Q: What does HISS give for a Ga vacancy with added 3 H near the interface of Al2O3 on As-terminated In0.5Ga0.5As(001) (5.4 Å into the In0.5Ga0.5As from interface 1, the upper As-terminated (001) face of In0.5Ga0.5As against Al2O3) (remark: one site in one model; one charge is only metastable; the same calculation in HSE06 missed its lab check)?
A: The ε(+2/0) − E_VBM, In₀.₅Ga₀.₅As is -0.10 eV and the ε(+1/0) − E_VBM, In₀.₅Ga₀.₅As is -0.47 eV.